1. AgScSeS (Cm): DFT (r2SCAN) computed band gap 1.06 eV
2. infinite-layer SrFeO2: hybrid DFT (HSE06) computed band gap 1.88 eV
3. Ag2CdSnTe4 (I-42m): GW (G0W0@HSE06) computed band gap 0.79 eV
4. PtGeS4 (C2/m): hybrid DFT (HSE06) computed band gap 1.95 eV
5. ordered Zr0.5Ti0.5PdCuAl (P-4m2): DFT (r2SCAN) computed band gap 0.00 eV
6. Rb8As2Te (Immm): hybrid DFT (HSE06) computed band gap 0.84 eV
7. InGeWO6 (P42nm): hybrid DFT (HSE06) computed band gap 2.23 eV
8. KTlAg2I4 (I222): hybrid DFT (HSE06) computed band gap 2.76 eV